amorphous 1:3:6 indium-gallium-zinc oxide, In atom (with a share of the trapped electrons; neighbours O at 2.16, 2.19, 2.24 and 2.27 Å; nearest metal In at 2.84 Å; 2.75 Å from the defect) at interstitial H (charge -1; as a hydroxyl; nearest metals Zn at 2.5 Å, Zn at 2.6 Å, In at 2.7 Å, In at 2.8 Å and In at 3.1 Å) by r2SCAN (remark: not checked against measurements; a learned potential made the glass; metals trap two of the electrons, and in HSE06 such forms are almost never as stable as charge +1; without the cell's charged background, about 0.2 eV higher per unit of positive charge; with the core hole its sign may differ) -> initial-state ΔBE(In 1s) vs. the In mean in the defect-free film 0.36 eV, defect-induced initial-state shift in the In 1s binding energy of the same atom 0.35 eV